DFT results

rhombohedral Ga2Pd3S2 (R-3m, no. 166) by r2SCAN => average atomic basin volume of palladium from Bader analysis 16.8 Å^3, average atomic basin volume of gallium from Bader analysis 15.3 Å^3, average atomic basin volume of sulfur from Bader analysis 19.3 Å^3
Ca8Mg2Ni (C2/m) by r2SCAN => average atomic basin volume of calcium from Bader analysis 21.1 Å^3, average atomic basin volume of magnesium from Bader analysis 70.9 Å^3, average atomic basin volume of nickel from Bader analysis 63.0 Å^3
orthorhombic GaMnB (Cmmm, no. 65) by r2SCAN => average atomic basin volume of manganese from Bader analysis 9.9 Å^3, average atomic basin volume of gallium from Bader analysis 17.3 Å^3, average atomic basin volume of boron from Bader analysis 7.8 Å^3
trigonal TiZr3Mg2C2 (P3m1, no. 156) by r2SCAN => average atomic basin volume of magnesium from Bader analysis 16.5 Å^3, average atomic basin volume of zirconium from Bader analysis 20.1 Å^3, average atomic basin volume of titanium from Bader analysis 17.9 Å^3, average atomic basin volume of carbon from Bader analysis 17.2 Å^3
orthorhombic CrGaPt2O8 (Cmmm, no. 65) by r2SCAN => average atomic basin volume of platinum from Bader analysis 11.8 Å^3, average atomic basin volume of gallium from Bader analysis 7.0 Å^3, average atomic basin volume of chromium from Bader analysis 6.9 Å^3, average atomic basin volume of oxygen from Bader analysis 10.7 Å^3
monoclinic Au6Ni (C2/m, no. 12) by r2SCAN => average atomic basin volume of nickel from Bader analysis 11.7 Å^3, average atomic basin volume of gold from Bader analysis 17.6 Å^3
orthorhombic BiAuRb2 (Cmcm, no. 63) by r²SCAN+rVV10 => average atomic basin volume of rubidium from Bader analysis 31.7 Å^3, average atomic basin volume of gold from Bader analysis 38.0 Å^3, average atomic basin volume of bismuth from Bader analysis 51.3 Å^3
rhombohedral YRbPo2 (R-3m, no. 166) by r²SCAN+rVV10 => average atomic basin volume of rubidium from Bader analysis 30.2 Å^3, average atomic basin volume of yttrium from Bader analysis 17.5 Å^3, average atomic basin volume of polonium from Bader analysis 54.6 Å^3
cubic TaYBa2S6 (Fm-3m, no. 225) by r²SCAN+rVV10 => average atomic basin volume of barium from Bader analysis 28.2 Å^3, average atomic basin volume of yttrium from Bader analysis 13.4 Å^3, average atomic basin volume of tantalum from Bader analysis 11.4 Å^3, average atomic basin volume of sulfur from Bader analysis 29.0 Å^3
Sc5Si3 (I4/mcm) by r2SCAN => average atomic basin volume of scandium from Bader analysis 12.7 Å^3, average atomic basin volume of silicon from Bader analysis 30.0 Å^3
monoclinic Ir3Sr2O8 (C2/m, no. 12) by r2SCAN => average atomic basin volume of strontium from Bader analysis 17.8 Å^3, average atomic basin volume of iridium from Bader analysis 13.4 Å^3, average atomic basin volume of oxygen from Bader analysis 13.3 Å^3
tetragonal PtVTi2C (P4/mmm, no. 123) by r2SCAN => average atomic basin volume of titanium from Bader analysis 9.3 Å^3, average atomic basin volume of vanadium from Bader analysis 10.3 Å^3, average atomic basin volume of platinum from Bader analysis 27.2 Å^3, average atomic basin volume of carbon from Bader analysis 11.9 Å^3
trigonal Mn2PS6 (P-31m, no. 162) by r²SCAN+rVV10 => average atomic basin volume of manganese from Bader analysis 8.9 Å^3, average atomic basin volume of phosphorus from Bader analysis 10.0 Å^3, average atomic basin volume of sulfur from Bader analysis 22.4 Å^3
tetragonal YSrB12 (P4/mmm, no. 123) by r2SCAN => average atomic basin volume of strontium from Bader analysis 16.4 Å^3, average atomic basin volume of yttrium from Bader analysis 15.3 Å^3, average atomic basin volume of boron from Bader analysis 9.1 Å^3
rhombohedral Ag2Pt7Y3 (R-3m, no. 166) by r2SCAN => average atomic basin volume of yttrium from Bader analysis 15.2 Å^3, average atomic basin volume of platinum from Bader analysis 20.5 Å^3, average atomic basin volume of silver from Bader analysis 17.5 Å^3
orthorhombic K4IBr2Cl (Imma, no. 74) by r²SCAN+rVV10 => average atomic basin volume of potassium from Bader analysis 22.2 Å^3, average atomic basin volume of iodine from Bader analysis 57.7 Å^3, average atomic basin volume of bromine from Bader analysis 48.5 Å^3, average atomic basin volume of chlorine from Bader analysis 43.2 Å^3